HfGeSn4N8 [Pm]; PBEsol; energy of mixing ΔE_mix (reference states: GeSn2N4 and HfSn2N4, both in space group P21/m): 26.25 meV per atom